First-principles data

Formula; Space group; Theory; Volume [Å³/atom]
TiSiO4; P2; SevenNet-l3i5+D3(BJ) (machine-learned potential); 15
Li2CdSiSe4; I-4; PBEsol; 24